DFT results

r2SCAN+rVV10 run on Si5Ge2Sn3 (space group Imm2), neutral Ge vacancy (next to 4 Sn), 30-atom cell, from the pure elements finished: defect formation energy = 1.43 eV